Simulation summary

* wurtzite zinc monoxide (P63mc), Mg–Li complex (Mg_Zn–Li_Zn), charge state 0, total spin 1/2, point group approx. Cs: DD-PBE0 on HSE06 geometries total spin-up minus spin-down population of the Li atoms 0.00 electrons, total spin-up minus spin-down population of the Mg atoms 0.00 electrons, total spin-up minus spin-down population of the O atoms 0.96 electrons, total spin-up minus spin-down population of the Zn atoms 0.04 electrons